Computed values

r2SCAN run on La2IrGa3 (space group Cm) finished: 11 component of the elastic stiffness tensor in Voigt notation = 92.5 GPa, 12 component of the elastic stiffness tensor in Voigt notation = 62.1 GPa, 13 component of the elastic stiffness tensor in Voigt notation = 47.6 GPa, 22 component of the elastic stiffness tensor in Voigt notation = 139 GPa, 23 component of the elastic stiffness tensor in Voigt notation = 66.1 GPa, 33 component of the elastic stiffness tensor in Voigt notation = 119 GPa
r2SCAN run on MnFeAl12 (space group Amm2) finished: 11 component of the elastic stiffness tensor in Voigt notation = 170 GPa, 12 component of the elastic stiffness tensor in Voigt notation = 46.9 GPa, 13 component of the elastic stiffness tensor in Voigt notation = 77.0 GPa, 22 component of the elastic stiffness tensor in Voigt notation = 240 GPa, 23 component of the elastic stiffness tensor in Voigt notation = 33.4 GPa, 33 component of the elastic stiffness tensor in Voigt notation = 217 GPa
r2SCAN run on Sr2Pt7ZnP3 (space group I-4m2) finished: 11 component of the elastic stiffness tensor in Voigt notation = 212 GPa, 12 component of the elastic stiffness tensor in Voigt notation = 104 GPa, 13 component of the elastic stiffness tensor in Voigt notation = 132 GPa, 33 component of the elastic stiffness tensor in Voigt notation = 229 GPa, 44 component of the elastic stiffness tensor in Voigt notation = 68.4 GPa, 66 component of the elastic stiffness tensor in Voigt notation = 40.0 GPa
r2SCAN run on Ta2NbC3 (space group Immm) finished: 44 component of the elastic stiffness tensor in Voigt notation = 189 GPa, 55 component of the elastic stiffness tensor in Voigt notation = 302 GPa, 66 component of the elastic stiffness tensor in Voigt notation = 188 GPa